First-principles data

- MoTiSSe3 (#156), biaxial ε_∥ = +0.8%, (0001) plane: rVV10 electronic DOS in a window of about ±0.2 eV centered on the Fermi energy 0.419 states/eV per atom, elastic strain energy 1.585 meV per atom, avg. in-plane stress (+ = tension) 1.402 GPa
- AlZrY (#129): optB88-vdW electronic DOS in a window of about ±0.2 eV centered on the Fermi energy 1.087 states/eV per atom
- Ag2InSb (#47): DFT-PBEsol electronic DOS in a window of about ±0.2 eV centered on the Fermi energy 0.355 states/eV per atom
- CoFe5 (#65), at the lattice parameters of Fe5Ir: DFT-r2SCAN electronic DOS in a window of about ±0.2 eV centered on the Fermi energy 0.655 states/eV per atom, spin polarization near the Fermi level -58.13 %, maximum local spin moment 2.911 Bohr magnetons
- AlZnPdRh (#99), +3% uniaxial deformation along [110]: DFT-HSE06 electronic DOS in a window of about ±0.2 eV centered on the Fermi energy 0.213 states/eV per atom, average Fermi velocity 8.216 10⁵ m/s, elastic strain energy 8.879 meV per atom, uniaxial tensile stress (negative in compression) 6.836 GPa
- TiW4Ta3 (#25): DFT-r2SCAN electronic DOS in a window of about ±0.2 eV centered on the Fermi energy 0.900 states/eV per atom
- W3HfTa (#107): DFT-HSE06 electronic DOS in a window of about ±0.2 eV centered on the Fermi energy 0.774 states/eV per atom
- ZnPt3CaSr (#160): PBEsol+SOC electronic DOS in a window of about ±0.2 eV centered on the Fermi energy 0.296 states/eV per atom